DFT results

Task: estimate the GFN1-xTB (tight binding) result for NbRu3O8 (Cmmm) (-1% biaxial strain in the (100) plane).
Answer: energy difference ΔE with respect to the unstrained lattice 2.453 meV per atom and mean in-plane normal stress in the tension-positive convention -3.247 GPa

Task: estimate the r²SCAN result for SnGe₂Si₃N₈ (Pm) (-1.2% biaxial strain parallel to (010)).
Answer: energy difference ΔE with respect to the unstrained lattice 4.339 meV per atom and mean in-plane normal stress in the tension-positive convention -4.900 GPa